Calculated properties

Formula  Space group  Theory  Result
Ti₆Al₂C  P6̄2m  DFT-PBEsol  bulk modulus 141 GPa
Ni₂AgSn  Cmcm  DFT-HSE06  computed band gap 0.0 eV